r2SCAN+rVV10 gives the ligand transfer O* + SOCl2 → O-SOCl* + Cl*, which hands Cl to a top Ni atom (originally bonded to 5 O) on unpassivated NiO(100) surface (1.38 nm² cell) (remark: the saddle covers only a later part of the step; the saddle may be that of another motion) a Cl-Ni distance at the transition state (a bond that the reaction forms) of 2.35 Å, a S-O distance at the transition state (a bond that the reaction forms) of 1.56 Å, a S-Cl distance at the transition state (a bond that the reaction breaks) of 4.24 Å and a lower bound on the transition state's imaginary frequency of 51 cm-1.